Simulation summary

compound	system	functional	remark	result
surface V_Ca on CaSi(001) (CrB prototype, Ca/Si termination)	ideal cut	r2SCAN	not checked against measurements; its lowest form is Si vacancy plus Si on Ca's site; a lower path may exist; this ideal face wouldn't be stable in equilibrium; uses lower magnetic states in which it wasn't relaxed	attempt frequency ν_0 (Vineyard) across [100] 1.7 THz; size of the imaginary frequency along the reaction coordinate at the transition state, jump across [100] 1.7 THz
the Si vacancy on Si-terminated MnP-type RhSi(011)	ideal cut, lowest-energy termination	r2SCAN	not checked against measurements	attempt frequency ν_0 (Vineyard) across [100] 9.4 THz; size of the imaginary frequency along the reaction coordinate at the transition state, jump across [100] 1.7 THz
the Al vacancy on Al/Y-terminated D019 Al3Y(10-10)	ideal cut, lowest-energy termination	r2SCAN	not checked against measurements	jump attempt frequency along [001] in Vineyard's harmonic transition state theory 36 THz; magnitude of the imaginary mode frequency at the saddle point for the hop along [001] 3.1 THz
the Ru adatom on hcp Ru(10-12)	ideal cut, lowest-energy termination	r2SCAN	not checked against measurements; uses lower magnetic states in which it wasn't relaxed	attempt frequency ν_0 (Vineyard) across [010] 1.9 THz; size of the imaginary frequency along the reaction coordinate at the transition state, jump across [010] 1.8 THz